HSE06 at r2SCAN's lattice gives the H interstitial paired with a Sb monovacancy (H_i–V_Sb) in GaSb (gallium(III) antimonide) (charge state +2, C_3v symmetry) a length of the H–Ga bond at the defect center in a supercell of 64 lattice sites with single-k-point sampling of 1.591 Å.